Calculated properties

* HfW3Al2C2 [#156], neutral W antisite on the Hf site (W_Hf), 32-atom supercell: DFT (LDA) mean outward shift of the defect site's first shell of neighbours -0.030 Å, largest shift of a host atom 0.099 Å